DFT results

C6H4IN3 (Cmce) / r²SCAN+rVV10 / electrons per atom (filled shells, C 2p) 2.5 / band centre from the valence band top (filled shells, C 2p) -5.19 eV / electrons per atom (filled shells, H 1s) 0.6 / band centre from the valence band top (filled shells, H 1s) -6.94 eV / electrons per atom (filled shells, N 2p) 3.7 / band centre from the valence band top (filled shells, N 2p) -4.65 eV
La4Au2O (Cmce) / r²SCAN / electrons per atom (filled shells, O 2p) 4.7 / band centre from the Fermi level (filled shells, O 2p) -5.15 eV
barium titanium trisulfide (P2_1/m) / r²SCAN+rVV10 / electrons per atom (filled shells, Ba 5p) 6.0 / band centre from the valence band top (filled shells, Ba 5p) -12.54 eV / electrons per atom (filled shells, Ti 3d) 2.7 / electrons per atom (filled shells, S 3p) 4.9 / band centre from the valence band top (filled shells, S 3p) -2.24 eV
K2NiCl5 (I4mm) / r²SCAN+U+rVV10 / electrons per atom (filled shells, K 3p) 6.0 / band centre from the valence band top (filled shells, K 3p) -11.88 eV / electrons per atom (filled shells, Ni 3d) 8.3 / band centre from the valence band top (filled shells, Ni 3d) -3.42 eV / electrons per atom (filled shells, Cl 3p) 5.5 / band centre from the valence band top (filled shells, Cl 3p) -1.90 eV